First-principles data

When trigonal BaCaMg<sub>8</sub>Y<sub>2</sub> [P3m1] is calculated with PET-MAD-S 1.6 (machine-learned potential), the bulk elastic modulus is 30 GPa.